the Ge-Ge bond oxidation of Ge(GeH3)(SiH3)(OH)-GeH3 (SiGe cluster model) by peracetic acid in aqueous solution (microsolvated by 3 additional waters, 1 mol/L etchant, concerted oxidation) was studied in ωB97M-V/SMD//B3LYP-D4 (remark: this method missed its lab check; the change with temperature is unreliable; ωB97M-V's barriers for Ge and SiGe are far above those from measured etch rates), where its log10 of the Eyring rate per bond in s⁻¹ (80 °C, 1 mol/L of etchant) equals -6.5.
Within ωB97M-V/C-PCM//B3LYP-D4, the reaction in which Cl2 in water oxidizes the gallium–phosphorus bond of the GaP model cluster Ga(OH)2(H2O)-PH2 (with 3 extra water molecules treated explicitly, 1 mol L⁻¹ etchant, oxidation via a multistep mechanism) (remark: this method missed its lab check; the change with temperature is unreliable; rough, as its top isn't a saddle; the metal has fewer neighbors than in many solids, so may react far more easily than its film; the metal may hold too few waters; ωB97M-V's barriers on metals are below measured ones) is found to have a log10 of the Eyring rate per bond in s⁻¹ (80 °C, 1 mol/L of etchant) of 12.7.